First-principles data

[MACE-MPA-0 (machine-learned potential)] MgHf2In3 (space group P4/mmm): formation energy = -0.1 eV/atom
[hybrid DFT (HSE06)] ordered LuSe0.75S0.25 (space group Pm-3m): formation energy = -1.8 eV/atom
[MACE-MPA-0 (machine-learned potential)] Cu9Co2Sb (space group P-3m1) (remark: not the ground state): formation energy = 0.2 eV/atom
[mBEEF] Zr5Zn (space group P4/mmm) (remark: doubtful: it includes the strain energy of another functional's geometry): formation energy = -0.1 eV/atom
[MACE-MPA-0 (machine-learned potential)] GaSn2Bi (space group I-42d): formation energy = 0.1 eV/atom
[MACE-MPA-0 (machine-learned potential)] Cr3Si-type V3Pt: formation energy = -0.4 eV/atom
[AM05] Nb6CuP2 (space group P-62m): formation energy = -0.5 eV/atom
[hybrid DFT (HSE06)] FeSi2 (space group Cmce) (remark: doubtful: it includes the strain energy of another functional's geometry): formation energy = -0.1 eV/atom [experiment: formation enthalpy -19.4 kcal/mol (β-lebeauite, 298 K)]
[hybrid DFT (HSE06)] Ba3ScTi2O9 (space group P-3m1) (remark: doubtful: the cell isn't fully relaxed): formation energy = -3.1 eV/atom
[rVV10] AtCl3 (space group Cmc21): formation energy = -0.6 eV/atom
[r²SCAN+D3(BJ)-ATM] Ti2PdN (space group P6_3/mmc) (remark: doubtful: it includes the strain energy of another functional's geometry): formation energy = -1.3 eV/atom
[DFT (PBEsol)] Y2RuIn3 (space group P6_3/mmc): formation energy = -0.4 eV/atom
[hybrid DFT (HSE06)] CaTl2PbBr6 (space group R3): formation energy = -1.4 eV/atom
[DFT (r2SCAN)] CoAu3Al6 (space group P3m1): formation energy = -0.4 eV/atom
[DFT (LDA)] KRhSe2 (space group R3m) (remark: doubtful: it includes the strain energy of another functional's geometry): formation energy = -0.7 eV/atom
[hybrid DFT (HSE06)] β-Mn-type Mo3Al2C (remark: doubtful: it includes the strain energy of another functional's geometry): formation energy = -0.2 eV/atom
[hybrid DFT (HSE06)] AgAlSe2 (space group R-3m) (remark: doubtful: it includes the strain energy of another functional's geometry): formation energy = -0.7 eV/atom
[r²SCAN+D3(BJ)-ATM] K2AuAgO4 (space group Amm2) (remark: doubtful: it includes the strain energy of another functional's geometry): formation energy = -0.9 eV/atom
[DFT (LDA)] Co3AgCu3 (space group R3m) (remark: doubtful: it includes the strain energy of another functional's geometry): formation energy = 0.2 eV/atom
[hybrid DFT (HSE06)] BaIr2As2 (space group I4/mmm) (remark: doubtful: it includes the strain energy of another functional's geometry): formation energy = -0.8 eV/atom
[DFT (PBEsol)] Y3Cu3AlIn2 (space group Amm2): formation energy = -0.5 eV/atom
[rVV10] LaGaO3 (space group Imma) (remark: doubtful: it includes the strain energy of another functional's geometry): formation energy = -2.9 eV/atom
[MS1] ordered ZnAl0.5Ga1.5Se2S2 (space group P222): formation energy = -0.8 eV/atom
[WC] Sr2Au4InSi3 (space group P-4m2) (remark: doubtful: it includes the strain energy of another functional's geometry): formation energy = -0.5 eV/atom